{"formula": "I41/amd YSi2(001) on Fm-3m SrO(100)", "xc": "r²SCAN+rVV10", "closest atomic contact across the interface [Å]": 1.68, "interface dipole [eV]": 2.44}
{"formula": "cubic TaN(100) grown on rhombohedral Al₂O₃(011̄2)", "xc": "r²SCAN+rVV10", "closest atomic contact across the interface [Å]": 1.96, "interface dipole [eV]": -0.750}
{"formula": "Fm-3m Pd(111) on Pnnm In4Se3(010)", "xc": "r²SCAN+rVV10", "closest atomic contact across the interface [Å]": 2.36, "interface dipole [eV]": 0.761}
{"formula": "WC(101̄0) grown on YGe₃(010)", "xc": "r²SCAN+rVV10", "closest atomic contact across the interface [Å]": 1.96, "work function difference (WC minus YGe₃) [eV]": 0.612}
{"formula": "bcc W(110) grown on MgS(100)", "xc": "r²SCAN+rVV10", "closest atomic contact across the interface [Å]": 2.68, "interface dipole [eV]": 2.19}
{"formula": "MoSi₂(110) grown on hexagonal BN(0001)", "xc": "r²SCAN+rVV10", "closest atomic contact across the interface [Å]": 3.38, "interface dipole [eV]": 0.712}
{"formula": "Ti(0001) grown on GaS(0001)", "xc": "r²SCAN+rVV10", "closest atomic contact across the interface [Å]": 2.30, "interface dipole [eV]": -0.584}
{"formula": "P63/mmc MnSb(10-10) on Fm-3m CaS(100)", "xc": "r²SCAN+rVV10", "closest atomic contact across the interface [Å]": 3.11, "interface dipole [eV]": 0.922}
{"formula": "CrO₂(100) grown on Pd(111)", "xc": "r²SCAN+rVV10", "closest atomic contact across the interface [Å]": 2.03, "work function difference (CrO₂ minus Pd) [eV]": 1.19}
{"formula": "TiSi₂(021) (Cmcm) grown on Na₂Te(110), fit 2", "xc": "r²SCAN+rVV10", "closest atomic contact across the interface [Å]": 2.66, "interface dipole [eV]": 1.77}
{"formula": "Pt(111) grown on BeSe(111)A", "xc": "r²SCAN+rVV10", "closest atomic contact across the interface [Å]": 2.31}
{"formula": "Al(110) grown on SrHfO₃(001), fit 3", "xc": "r²SCAN+rVV10", "closest atomic contact across the interface [Å]": 1.77, "interface dipole [eV]": 1.18}
{"formula": "Pm-3n W(110) on Ia-3 Sc2O3(110)", "xc": "r²SCAN+rVV10", "closest atomic contact across the interface [Å]": 1.94, "interface dipole [eV]": 1.58}
{"formula": "trigonal GeO₂(101̄0) grown on TlCl(110)", "xc": "r²SCAN+rVV10", "closest atomic contact across the interface [Å]": 2.19, "interface dipole [eV]": 1.18}
{"formula": "Fm-3m Ag(100) on Im-3 IrP3(100)", "xc": "r²SCAN+rVV10", "closest atomic contact across the interface [Å]": 2.49, "interface dipole [eV]": -0.841}
{"formula": "MgO(100) grown on ZnGa₂O₄(100)", "xc": "r²SCAN+rVV10", "closest atomic contact across the interface [Å]": 1.92}
{"formula": "P3121 GeO2(10-10) on Cmc21 Si2N2O(100)", "xc": "r²SCAN+rVV10", "closest atomic contact across the interface [Å]": 1.64}
{"formula": "TiN(100) grown on SrS₂(001)", "xc": "r²SCAN+rVV10", "closest atomic contact across the interface [Å]": 2.34, "interface dipole [eV]": -3.24}
{"formula": "HfH₂(112) grown on cubic ZnS(110), fit 2", "xc": "r²SCAN+rVV10", "closest atomic contact across the interface [Å]": 2.28, "interface dipole [eV]": -1.44}
{"formula": "TiSi₂(111) (Fddd) grown on TeO₂(101)", "xc": "r²SCAN+rVV10", "closest atomic contact across the interface [Å]": 1.65, "interface dipole [eV]": -0.0777}
{"formula": "ZnV₂O₆(201) grown on cubic C(100)", "xc": "r²SCAN+rVV10", "closest atomic contact across the interface [Å]": 1.22}
{"formula": "YB₆(111) grown on hexagonal GaN(112̄0)", "xc": "r²SCAN+rVV10", "closest atomic contact across the interface [Å]": 1.52, "interface dipole [eV]": -0.687}
{"formula": "AlPO₄(0001) grown on AlAsO₄(0001)", "xc": "r²SCAN+rVV10", "closest atomic contact across the interface [Å]": 1.74}
{"formula": "Ir(111) grown on NiS(112̄0), fit 2", "xc": "r²SCAN+rVV10", "closest atomic contact across the interface [Å]": 2.25}